With r²SCAN+U, we obtain for Ni₁₃VO₁₆ (P4/mmm, #123) (remark: the magnetic order is undecided) a net magnetic moment of 0.03 μB/atom.

With r²SCAN+rVV10, we obtain for NaHCl2 (R-3m) a net magnetic moment of 0.00 μB/atom.

Calculations on GeW₂S₆ (P3̄m1, #164) with r²SCAN+rVV10 yield a net magnetic moment of 0.00 μB/atom.

With r2SCAN, we obtain for Ti2TaO3 (P-6) a net magnetic moment of 0.00 μB/atom.

With r2SCAN, we obtain for Ga₄Zr₃O₁₂ (P4/nbm, #125) a net magnetic moment of 0.00 μB/atom.

Calculations on CuZn3C2 (P3m1) with r2SCAN yield a net magnetic moment of 0.00 μB/atom.

Calculations on BeB₂O₄ (Pmn2₁, #31) with r2SCAN yield a net magnetic moment of 0.00 μB/atom.

Calculations on LaCu4Ti2TaO12 (P-1) with r²SCAN+U yield a net magnetic moment of 0.00 μB/atom.

Calculations on ScGaAl₂O₆ (Pna2₁, #33) with r2SCAN yield a net magnetic moment of 0.00 μB/atom.

Calculations on NdCu2BS4 (P3121) with r2SCAN (remark: 4f moments left out) yield a net magnetic moment of 0.00 μB/atom.

With r2SCAN, we obtain for ScMg6Ti2C (P-3m1) (remark: the magnetic order is undecided) a net magnetic moment of 0.00 μB/atom.

With r2SCAN, we obtain for Pt₃Si₂ (P2₁/m, #11) a net magnetic moment of 0.00 μB/atom.

With r2SCAN, we obtain for Pr₄TmPb₃Ge (Cmc2₁, #36) (remark: 4f moments left out) a net magnetic moment of 0.00 μB/atom.

Calculations on beryllium telluride (F4̄3m, #216) with PBEsol yield a net magnetic moment of 0.00 μB/atom.

With r²SCAN+U, we obtain for Ca₂MgMoO₆ (P2₁/c, #14) a net magnetic moment of 0.00 μB/atom.

Calculations on SiPF₇ (R3m, #160) with r²SCAN+rVV10 yield a net magnetic moment of 0.00 μB/atom.